Calculated properties

## O vacancy in the vicinity of the a-InGaZnO4/a-SiO2 interface (model no. 2), site in the amorphous InGaZnO4 film, 2.1 Å off interface 2, bonds to 1 gallium, 2 indium and 1 zinc
hybrid DFT (HSE06) results
remark: one site in one model; one charge is only metastable; the glass itself may hold the carrier; not converged with the cell's size; a lower structure may be missing; this method missed its lab check
(+2/0) charge transition level above the VBM of amorphous InGaZnO4: 3.41 eV
thermodynamic transition level (+2/0), energy below the conduction band minimum of amorphous InGaZnO4: -0.79 eV
(+2/0) charge transition level above the VBM of amorphous SiO2: 4.15 eV
thermodynamic transition level (+2/0), energy below the conduction band minimum of amorphous SiO2: 3.32 eV

## an O vacancy with added NH near the interface of amorphous Al2O3 on amorphous InGaZnO4, 6.4 Å into the amorphous InGaZnO4 from interface 1
DFT (r2SCAN) results
remark: one site in one model; the glass itself may hold the carrier; the passivant doesn't stay bonded at the defect; includes a wider rearrangement of the stack; the same calculation in HSE06 missed its lab check
(+4/0) charge transition level above the VBM of amorphous InGaZnO4: 0.90 eV